Mn4Co3 (R-3), (11-20) surface
functional: r2SCAN meta-GGA
work function φ: 3.90 eV

Al6AuSr (P4/mmm)
functional: r2SCAN meta-GGA
ρ: 4.54 g/cm³
E_hull (compound itself excluded from the hull): 5 meV per atom
crystal binding energy relative to isolated atoms: 3.69 eV/atom
density of states at the Fermi level: 0.21 per eV per atom

ScMn2 (Cmcm)
functional: r2SCAN meta-GGA
ρ: 5.12 g/cm³
E_hull (compound itself excluded from the hull): 7 meV per atom
crystal binding energy relative to isolated atoms: 3.63 eV/atom
density of states at the Fermi level: 0.76 per eV per atom

NiBiO3 (P2_1/c)
functional: r2SCAN meta-GGA
average volume per atom: 11.2 Å^3/atom